First-principles data

[r2SCAN meta-GGA] ScSiSe3 (0001) (P-31m): E_surf = 0.03 J m⁻²
[r2SCAN meta-GGA] SrMg8Zn4 intermetallic (I4/mmm), (321) face: E_surf = 0.85 J m⁻²
[r2SCAN meta-GGA] hafnium tantalum silicide (HfTa11Si24) (C2), (11-1) face: E_surf = 2.14 J m⁻²
[r²SCAN+rVV10] indium fluoride (InF3) (R-3c), (01-12) face (remark: may be polar): E_surf = 1.60 J m⁻²
[r2SCAN meta-GGA] Ta2P4O15 (111) (P2_1): E_surf = 0.87 J m⁻²
[r2SCAN meta-GGA] Mn2In2O7 (Fd-3m), (111) surface (remark: may be polar): E_surf = 1.52 J m⁻²
[r²SCAN+rVV10] stannite Cu2ZnSiTe4 (I-42m), (101) surface: E_surf = 0.56 J m⁻²
[r2SCAN meta-GGA] CuIn2S3I (100) (P1): E_surf = 0.23 J m⁻²
[r²SCAN+rVV10] P4O6 (101) (P2_1/m): E_surf = 0.15 J m⁻²
[r2SCAN meta-GGA] magnesium beryllium oxide (MgBeO2) (Pna2_1), (010) face: E_surf = 1.30 J m⁻²
[r²SCAN+rVV10] Ba3Mg2Bi4 intermetallic (C2/m), (20-1) face, another cut: E_surf = 0.57 J m⁻²
[r²SCAN+rVV10] yttrium scandium oxide (YSc3O6) (Ia-3), (111) face: E_surf = 1.25 J m⁻²
[r2SCAN meta-GGA] LaRuGe3 (I4mm), (213) surface: E_surf = 1.29 J m⁻²
[r2SCAN meta-GGA] thallium bismuth selenide (TlBiSe2) (R-3m), (10-17) face: E_surf = 0.25 J m⁻²
[r2SCAN meta-GGA] Cu2HgSiTe2S2 (C2), (100) surface: E_surf = 0.26 J m⁻²
[r2SCAN meta-GGA] potassium vanadium molybdenum oxide (KVMoO6) (Pnma), (210) face: E_surf = 0.36 J m⁻²
[r²SCAN+rVV10] Pt3Te8 (R-3), (2-1-13) surface: E_surf = 0.53 J m⁻²
[r²SCAN+rVV10] CO2 (R-3c), (11-23) surface: E_surf = 0.12 J m⁻²
[r²SCAN+U] strontium iron tantalum oxide (Sr2FeTaO6) (P2_1/c), (010) face: E_surf = 1.37 J m⁻²
[r2SCAN meta-GGA] Mn4Fe3Al2 intermetallic (P-1), (023) face (remark: perhaps lowered by a distortion): E_surf = 1.87 J m⁻²
[r²SCAN+U+rVV10] lithium nickel titanium oxide (Li4Ni3Ti5O16) (P1), (110) face: E_surf = 1.15 J m⁻²
[r2SCAN meta-GGA] MgAl2S4 (Fd-3m), (110) surface (remark: may be polar): E_surf = 0.79 J m⁻²
[r²SCAN+rVV10] Ga7AlSb8 (F-43m), (111) surface (remark: may be polar): E_surf = 0.91 J m⁻²
[r2SCAN meta-GGA] LaZnGa3 intermetallic (I4mm), (101) face: E_surf = 1.12 J m⁻²
[r2SCAN meta-GGA] UCoNi intermetallic (Imma), (101) face: E_surf = 1.86 J m⁻²
[r²SCAN+rVV10] I3Br (01-1) (P-1): E_surf = 0.14 J m⁻²
[r2SCAN meta-GGA] yttrium aluminum nitride (Y3AlN) (Pm-3m), (110) face: E_surf = 1.47 J m⁻²
[r²SCAN+rVV10] La2Cu2Al (Immm), (013) surface: E_surf = 1.15 J m⁻²
[r2SCAN meta-GGA] calcium nickel germanide (CaNi6Ge4) (P-6m2), (0001) face, no spin: E_surf = 1.52 J m⁻²
[r2SCAN meta-GGA] ZrTa2Al4 (I4/mmm), (100) surface: E_surf = 2.10 J m⁻²
[DFT (PBEsol)] zirconium cobalt phosphide (ZrCoP) (Pnma), (013) face, no spin: E_surf = 2.32 J m⁻²
[r2SCAN meta-GGA] MnCo7 intermetallic (Im-3m), (110) face: E_surf = 2.42 J m⁻²